Task: estimate the rev-vdW-DF2 result for TiMoSe2Te2 (space group P-6m2).
Answer: D(E) averaged from about 0.4 eV below to about 0.4 eV above EF 0.493 states/eV per atom

Task: estimate the rev-vdW-DF2 result for In4SnPb3 (space group I-42m, tetragonal).
Answer: D(E) averaged from about 0.4 eV below to about 0.4 eV above EF 0.535 states/eV per atom

Q: What does GFN1-xTB (tight binding) give for SnGe5Si2 (space group P3m1, trigonal)?
A: The D(E) averaged from about 0.4 eV below to about 0.4 eV above EF is 0.103 states/eV per atom.

Q: What does PBEsol give for a neutral Nb vacancy in Ti2NbN3 (space group I4/mmm) (30-atom cell)?
A: The D(E) averaged from about 0.4 eV below to about 0.4 eV above EF is 0.379 states/eV per atom.

Q: What does optB88-vdW give for a neutral missing Nb atom (VNb) in NbWS3Se (space group P3m1, trigonal) (24-atom supercell)?
A: The D(E) averaged from about 0.4 eV below to about 0.4 eV above EF is 0.312 states/eV per atom.

Task: estimate the PBE+D3(BJ) result for a neutral missing Se atom (VSe) in TaNbS2Se2 (space group P-6m2, hexagonal) (24-atom supercell) (remark: doubtful).
Answer: D(E) averaged from about 0.4 eV below to about 0.4 eV above EF 0.526 states/eV per atom

Q: What does r²SCAN give for a neutral missing N atom (VN) (site 6 of 6) in HfZr2N3 (space group Cm, monoclinic) (36-atom supercell)?
A: The D(E) averaged from about 0.4 eV below to about 0.4 eV above EF is 0.270 states/eV per atom.

Q: What does r²SCAN give for neutral B at an interstitial site (B_i) in Hf5C2N3 (space group C2/m, monoclinic) (30-atom supercell)?
A: The D(E) averaged from about 0.4 eV below to about 0.4 eV above EF is 0.225 states/eV per atom.